Calculated properties

Calculations on Bi2RbNaSe4 [C2] with r²SCAN yield a frequency of the lowest Γ-point optical mode (negative values denote imaginary frequencies) of 32.58 cm⁻¹, a mean electronic dielectric constant ε_∞ of 6.698 and a direction-averaged n(0) of 2.588.

Calculations on AgCoNb [P6_3/mmc] with r²SCAN yield a frequency of the lowest Γ-point optical mode (negative values denote imaginary frequencies) of -284.5 cm⁻¹.

With PBEsol, we obtain for AlY2N3 [Immm] (+0.8% equibiaxial strain in (010)) a frequency of the lowest Γ-point optical mode (negative values denote imaginary frequencies) of -273.7 cm⁻¹.

Calculations on Li2CaAs2 [P-3m1] with MACE-MPA-0 (machine-learned potential) yield a frequency of the lowest Γ-point optical mode (negative values denote imaginary frequencies) of 92.35 cm⁻¹.

Calculations on CaBaF2 [R-3m] (ε_[11-20] = +1.6%, uniaxial) with r²SCAN yield a frequency of the lowest Γ-point optical mode (negative values denote imaginary frequencies) of 108.1 cm⁻¹.

With PBEsol, we obtain for Ga4B3P7 [R3m] a frequency of the lowest Γ-point optical mode (negative values denote imaginary frequencies) of 55.19 cm⁻¹, an average κ_L at 300 K of 32.90 W/m-K, a lattice thermal conductivity κ_⊥ (normal to c) at 300 K of 35.73 W/m-K, a c-axis phonon thermal conductivity κ_ph at T = 300 K of 27.22 W/m-K and a lattice thermal conductivity (κ_xx + κ_yy + κ_zz)/3 at 300 K with one isotope per element of 34.95 W/m-K.

Calculations on GeSc2SeTe3 [R3m] with rVV10 yield a frequency of the lowest Γ-point optical mode (negative values denote imaginary frequencies) of 27.18 cm⁻¹.

With r²SCAN, we obtain for Sn2Pb3SeTe4 [I4mm] (at a pressure of 1.5 GPa) a frequency of the lowest Γ-point optical mode (negative values denote imaginary frequencies) of -33.26 cm⁻¹.

Calculations on SiBr2Cl [C2/m] with BEEF-vdW yield a frequency of the lowest Γ-point optical mode (negative values denote imaginary frequencies) of 17.19 cm⁻¹.

Calculations on full-Heusler Fe2TiGe with LDA yield a frequency of the lowest Γ-point optical mode (negative values denote imaginary frequencies) of 260.8 cm⁻¹.

Calculations on In2ScLaN4 [Cmmm] with HSE06 yield a frequency of the lowest Γ-point optical mode (negative values denote imaginary frequencies) of -73.51 cm⁻¹.

Calculations on CuYSSe [Cmm2] with HSE06 yield a frequency of the lowest Γ-point optical mode (negative values denote imaginary frequencies) of 32.84 cm⁻¹.